DFT results

We ran r2SCAN with spin–orbit coupling on holes in SrGeO3 (strontium metagermanate) (space group C2/c, #15) and found that its Seebeck coefficient at 300 K (doping 1e+18 per cm³) is 702 μV/K, its Seebeck coefficient at 300 K (doping 1e+19 per cm³) is 505 μV/K, its Seebeck coefficient at 300 K (doping 1e+20 per cm³) is 311 μV/K and its Seebeck coefficient at 300 K (doping 1e+21 per cm³) is 139 μV/K.

When holes in BaAl4S7 (space group Pmn2_1, #31) is calculated with HSE06 with spin–orbit coupling, the Seebeck coefficient at 300 K (doping 1e+18 per cm³) is 614 μV/K, the Seebeck coefficient at 300 K (doping 1e+19 per cm³) is 415 μV/K, the Seebeck coefficient at 300 K (doping 1e+20 per cm³) is 218 μV/K and the Seebeck coefficient at 300 K (doping 1e+21 per cm³) is 46 μV/K.

When holes in Ca2YNbO6 (space group P2_1/c, #14) is calculated with HSE06 with spin–orbit coupling, the Seebeck coefficient at 300 K (doping 1e+18 per cm³) is 768 μV/K, the Seebeck coefficient at 300 K (doping 1e+19 per cm³) is 569 μV/K, the Seebeck coefficient at 300 K (doping 1e+20 per cm³) is 372 μV/K and the Seebeck coefficient at 300 K (doping 1e+21 per cm³) is 179 μV/K.

When electrons in SrBiGaO5 (space group C2/c) is calculated with r2SCAN with spin–orbit coupling, the Seebeck coefficient at 300 K (doping 1e+18 per cm³) is -370 μV/K, the Seebeck coefficient at 300 K (doping 1e+19 per cm³) is -183 μV/K and the Seebeck coefficient at 300 K (doping 1e+20 per cm³) is -56 μV/K.

We ran r2SCAN with spin–orbit coupling on electrons in vacancy-ordered double perovskite Cs2PtBr6 (space group Fm-3m) and found that its Seebeck coefficient at 300 K (doping 1e+18 per cm³) is -516 μV/K, its Seebeck coefficient at 300 K (doping 1e+19 per cm³) is -320 μV/K, its Seebeck coefficient at 300 K (doping 1e+20 per cm³) is -141 μV/K and its Seebeck coefficient at 300 K (doping 1e+21 per cm³) is -36 μV/K.

When electrons in ScSi4B18C (space group C2/m, #12) is calculated with r2SCAN with spin–orbit coupling (remark: The undoped crystal's own electrons and holes change the coefficient by 10 μV/K or more up to 10¹⁸ per cm³ at 900 K, and the second set's often at heavier doping and lower temperature too. Those values hang on the gap, and on giving electrons and holes the same relaxation time. r2SCAN usually makes a gap too narrow), the Seebeck coefficient at 300 K (doping 1e+18 per cm³) is -463 μV/K, the Seebeck coefficient at 300 K (doping 1e+19 per cm³) is -271 μV/K, the Seebeck coefficient at 300 K (doping 1e+20 per cm³) is -120 μV/K and the Seebeck coefficient at 300 K (doping 1e+21 per cm³) is -63 μV/K.

We ran r2SCAN with spin–orbit coupling on holes in AgTaF6 (space group P42/mcm) (remark: The holes are so heavy that they may hop rather than move in bands, which the calculation assumes) and found that its Seebeck coefficient at 300 K (doping 1e+18 per cm³) is 779 μV/K, its Seebeck coefficient at 300 K (doping 1e+19 per cm³) is 581 μV/K, its Seebeck coefficient at 300 K (doping 1e+20 per cm³) is 382 μV/K and its Seebeck coefficient at 300 K (doping 1e+21 per cm³) is 184 μV/K.

When electrons in Mo3Te2Se2S2 (space group P3m1) is calculated with HSE06 with spin–orbit coupling, the Seebeck coefficient at 300 K (doping 1e+18 per cm³) is 22 μV/K, the Seebeck coefficient at 300 K (doping 1e+19 per cm³) is 22 μV/K, the Seebeck coefficient at 300 K (doping 1e+20 per cm³) is 20 μV/K and the Seebeck coefficient at 300 K (doping 1e+21 per cm³) is -10 μV/K.

When holes in SrScO(AsO4) (space group C2/c, #15) is calculated with r2SCAN with spin–orbit coupling, the Seebeck coefficient at 300 K (doping 1e+18 per cm³) is 718 μV/K, the Seebeck coefficient at 300 K (doping 1e+19 per cm³) is 520 μV/K, the Seebeck coefficient at 300 K (doping 1e+20 per cm³) is 321 μV/K and the Seebeck coefficient at 300 K (doping 1e+21 per cm³) is 113 μV/K.

When electrons in Rb6OBr4 (space group R-3c) is calculated with HSE06 with spin–orbit coupling, the Seebeck coefficient at 300 K (doping 1e+18 per cm³) is -370 μV/K, the Seebeck coefficient at 300 K (doping 1e+19 per cm³) is -183 μV/K and the Seebeck coefficient at 300 K (doping 1e+20 per cm³) is -54 μV/K.

We ran r2SCAN with spin–orbit coupling on holes in GaAlO3 (space group Pna21) (remark: The holes are so heavy that they may hop rather than move in bands, which the calculation assumes) and found that its Seebeck coefficient at 300 K (doping 1e+18 per cm³) is 790 μV/K, its Seebeck coefficient at 300 K (doping 1e+19 per cm³) is 592 μV/K, its Seebeck coefficient at 300 K (doping 1e+20 per cm³) is 393 μV/K and its Seebeck coefficient at 300 K (doping 1e+21 per cm³) is 192 μV/K.

When electrons in LaCuMgSe3 (space group P2_1/m, #11) is calculated with r2SCAN with spin–orbit coupling (remark: The undoped crystal's own electrons and holes change the coefficient by 10 μV/K or more up to 10¹⁸ per cm³ at 900 K, and the second set's often at heavier doping and lower temperature too. Those values hang on the gap, and on giving electrons and holes the same relaxation time. r2SCAN usually makes a gap too narrow. HSE06 gives these bands a gap of 1.49 eV), the Seebeck coefficient at 300 K (doping 1e+18 per cm³) is -424 μV/K, the Seebeck coefficient at 300 K (doping 1e+19 per cm³) is -232 μV/K, the Seebeck coefficient at 300 K (doping 1e+20 per cm³) is -79 μV/K and the Seebeck coefficient at 300 K (doping 1e+21 per cm³) is -28 μV/K.

We ran HSE06 with spin–orbit coupling on electrons in grossite (monocalcium dialuminate) and found that its Seebeck coefficient at 300 K (doping 1e+18 per cm³) is -392 μV/K, its Seebeck coefficient at 300 K (doping 1e+19 per cm³) is -202 μV/K and its Seebeck coefficient at 300 K (doping 1e+20 per cm³) is -62 μV/K.

We ran HSE06 with spin–orbit coupling on holes in Bi4O4Se3 (space group Amm2) and found that its Seebeck coefficient at 300 K (doping 1e+18 per cm³) is 505 μV/K, its Seebeck coefficient at 300 K (doping 1e+19 per cm³) is 308 μV/K, its Seebeck coefficient at 300 K (doping 1e+20 per cm³) is 122 μV/K and its Seebeck coefficient at 300 K (doping 1e+21 per cm³) is 10 μV/K.

We ran r2SCAN with spin–orbit coupling on holes in La5AgS8 (space group I-4) and found that its Seebeck coefficient at 300 K (doping 1e+18 per cm³) is 621 μV/K, its Seebeck coefficient at 300 K (doping 1e+19 per cm³) is 423 μV/K, its Seebeck coefficient at 300 K (doping 1e+20 per cm³) is 227 μV/K and its Seebeck coefficient at 300 K (doping 1e+21 per cm³) is 55 μV/K.

We ran r2SCAN with spin–orbit coupling on holes in KBO2 (potassium metaborate) (space group R-3c, #167) and found that its Seebeck coefficient at 300 K (doping 1e+18 per cm³) is 655 μV/K, its Seebeck coefficient at 300 K (doping 1e+19 per cm³) is 457 μV/K, its Seebeck coefficient at 300 K (doping 1e+20 per cm³) is 263 μV/K and its Seebeck coefficient at 300 K (doping 1e+21 per cm³) is 94 μV/K.

We ran HSE06 with spin–orbit coupling on electrons in BaSnS2 (space group P21/c) and found that its Seebeck coefficient at 300 K (doping 1e+18 per cm³) is -521 μV/K, its Seebeck coefficient at 300 K (doping 1e+19 per cm³) is -326 μV/K, its Seebeck coefficient at 300 K (doping 1e+20 per cm³) is -153 μV/K and its Seebeck coefficient at 300 K (doping 1e+21 per cm³) is -45 μV/K.

We ran r2SCAN with spin–orbit coupling on electrons in BaNpO4(OH)·H2O (space group P-1, #2) (remark: The undoped crystal's own electrons and holes change the coefficient by 10 μV/K or more up to 10¹⁹ per cm³ at 900 K, and the second set's often at heavier doping and lower temperature too. Those values, of which some even have their sign reversed, hang on the gap, and on giving electrons and holes the same relaxation time. r2SCAN usually makes a gap too narrow. HSE06 gives these bands a gap of 3.18 eV; The electrons are so heavy that they may hop rather than move in bands, which the calculation assumes) and found that its Seebeck coefficient at 300 K (doping 1e+18 per cm³) is -775 μV/K, its Seebeck coefficient at 300 K (doping 1e+19 per cm³) is -576 μV/K, its Seebeck coefficient at 300 K (doping 1e+20 per cm³) is -377 μV/K and its Seebeck coefficient at 300 K (doping 1e+21 per cm³) is -170 μV/K.

We ran r2SCAN with spin–orbit coupling on electrons in Cu2O (space group Fd-3m) (remark: The undoped crystal's own electrons and holes change the coefficient by 10 μV/K or more up to 10¹⁸ per cm³ at 900 K, and the second set's often at heavier doping and lower temperature too. Those values hang on the gap, and on giving electrons and holes the same relaxation time. r2SCAN usually makes a gap too narrow. HSE06 gives these bands a gap of 2.55 eV) and found that its Seebeck coefficient at 300 K (doping 1e+18 per cm³) is -500 μV/K, its Seebeck coefficient at 300 K (doping 1e+19 per cm³) is -304 μV/K, its Seebeck coefficient at 300 K (doping 1e+20 per cm³) is -128 μV/K and its Seebeck coefficient at 300 K (doping 1e+21 per cm³) is -31 μV/K.

When holes in Pr2Ti2O5S2 (space group I4/mmm, #139) is calculated with HSE06 hybrid DFT, the Seebeck coefficient at 300 K (doping 1e+18 per cm³) is 558 μV/K, the Seebeck coefficient at 300 K (doping 1e+19 per cm³) is 360 μV/K, the Seebeck coefficient at 300 K (doping 1e+20 per cm³) is 163 μV/K and the Seebeck coefficient at 300 K (doping 1e+21 per cm³) is 41 μV/K.

When electrons in wurtzite-derived Mg2PN3 is calculated with r2SCAN with spin–orbit coupling, the Seebeck coefficient at 300 K (doping 1e+18 per cm³) is -375 μV/K, the Seebeck coefficient at 300 K (doping 1e+19 per cm³) is -187 μV/K, the Seebeck coefficient at 300 K (doping 1e+20 per cm³) is -60 μV/K and the Seebeck coefficient at 300 K (doping 1e+21 per cm³) is -47 μV/K.

We ran r2SCAN with spin–orbit coupling on electrons in K2TiS3 (space group C2/c, #15) and found that its Seebeck coefficient at 300 K (doping 1e+18 per cm³) is -636 μV/K, its Seebeck coefficient at 300 K (doping 1e+19 per cm³) is -439 μV/K, its Seebeck coefficient at 300 K (doping 1e+20 per cm³) is -248 μV/K and its Seebeck coefficient at 300 K (doping 1e+21 per cm³) is -60 μV/K.

We ran HSE06 with spin–orbit coupling on electrons in Cu2CdIn2Se5 (space group Cm, #8) and found that its Seebeck coefficient at 300 K (doping 1e+18 per cm³) is -174 μV/K and its Seebeck coefficient at 300 K (doping 1e+19 per cm³) is -63 μV/K.

When holes in LiHoS2 (space group R-3m, #166) is calculated with HSE06 hybrid DFT, the Seebeck coefficient at 300 K (doping 1e+18 per cm³) is 574 μV/K, the Seebeck coefficient at 300 K (doping 1e+19 per cm³) is 376 μV/K, the Seebeck coefficient at 300 K (doping 1e+20 per cm³) is 179 μV/K and the Seebeck coefficient at 300 K (doping 1e+21 per cm³) is 58 μV/K.